DFT results

Compound  Symmetry  System  Functional  Remark  Result
AlGa₃O₆  R3, #146  +3% (0001) biaxial strain, out-of-plane dimension fixed  GGA-PBE  -  mean distance to the nearest neighbour 1.971 Å; shortest distance from O to its first shell of neighbours 1.943 Å; longest distance from O to its first shell of neighbours 2.168 Å
SrAlGeH  P3m1  -  GGA-PBEsol  -  elastic constant C33 60.31 GPa; elastic constant C44 42.51 GPa; Poisson's ratio (Hill average) 0.186; longitudinal speed of sound in a polycrystal 5.105 km/s; transverse speed of sound in a polycrystal 3.170 km/s; elastic Debye temperature 390.7 K
NiCuIn₂  C2/m, #12  -  LDA  -  density of states within about 0.4 eV of the Fermi level 0.369 states/eV per atom
Sn₂Si₃Ge₅  Imm2, #44  ε_[010] = -1.5%, uniaxial  SevenNet-0 (machine-learned potential)  -  volume 24.5 Å³ per atom
C54-TiSi₂  -  ε_[001] = +2%, uniaxial  GGA-PBE  -  density of states within about 0.2 eV of the Fermi level 0.388 states/eV per atom; uniaxial stress, positive in tension 7.182 GPa
PbSi5C6  P3m1  -  PBE+rVV10L  doubtful: it includes the strain energy of another functional's geometry  formation energy 0.18 eV per atom
AuInClBr  Amm2, #38  -  optB88-vdW  -  formation energy -0.60 eV per atom
InGaAl₂N₄  P4̄2m, #111  -  WC  -  hole mass (harmonic mean over directions) 0.487 m_e